Simulation summary

Task: estimate the r²SCAN+U result for Li2NiMn(PO4)2 in P21/m.
Answer: volume per atom 10.3 A^3/atom

Task: estimate the r2SCAN result for ZnAgCaSr in F-43m.
Answer: theoretical band gap E$_{g}$ 0.00 eV